rhombohedral indium(III) oxide / BLYP / effective mass of electrons 0.13 m₀ [expt.: In2O3 (Ia-3): electron mass = 0.3 m_e (density-of-states)]
orthorhombic lanthanum dititanate (space group #36), biaxially strained by +2% in the (001) plane / r2SCAN / effective mass of electrons 1.42 m₀
K4ZnAs2 (space group #166) / LDA / effective mass of electrons 0.23 m₀
PbMg3S4 (space group R3m), at 3 GPa / PBE / effective mass of electrons 0.78 m₀
YSc2Ga3N6 (space group #156), P = 9 GPa / PBEsol / effective mass of electrons 0.39 m₀
NaCuH2S2 (space group #49), (010) biaxial strain, ε∥ = +1%, ε⊥ = 0 / r2SCAN / effective mass of electrons 0.40 m₀
KLiTa2O6 (space group R3), +2% uniaxial strain along [0001] / PBEsol / effective mass of electrons 0.71 m₀
Cs2Pd2PtS4 (space group #69) / SCAN (remark: doubtful) / effective mass of electrons 1.41 m₀
ordered InSe0.5S0.5 (space group #6), biaxially strained by +1.2% in the (001) plane / PBE+D3(BJ) (remark: doubtful: the gap is so narrow that the bands may be inverted) / effective mass of electrons 0.07 m₀
Ga2Al3Sb5 (space group I-4m2), at 6 GPa / PBE / effective mass of electrons 0.28 m₀
HgGaAlO4 (space group #160), under +3% shear between [11-20] and [0001] / PBEsol (remark: doubtful: the cells may differ in a second way, such as a distortion that only some of them made, so their differences needn't come from the stated change) / effective mass of electrons 0.30 m₀
2H delafossite copper indium oxide / PBE / effective mass of electrons 0.50 m₀
SnGeSi2O8 (space group #47), +2.4% strain applied along the [010] axis / LDA / effective mass of electrons 0.29 m₀
CuNbO3 (space group #161) / PBEsol / effective mass of electrons 0.68 m₀
Hf2ZrSnO8 (space group #12) / PBEsol / effective mass of electrons 1.25 m₀
BiAs3Se3Te3, isolated sheet, lattice fixed to that of BiSb3Se3Te3 / rSCAN / effective mass of electrons 0.13 m₀